DFT results

| compound | space group | method | polycrystalline P-wave velocity [km s⁻¹] | aggregate shear-wave velocity VS [km s⁻¹] | Debye temperature derived from elastic moduli [K] |
|---|---|---|---|---|---|
| HfNb2Ir9 | P-3m1 | DFT (PBEsol) | 5.565 | 3.239 | 436.0 |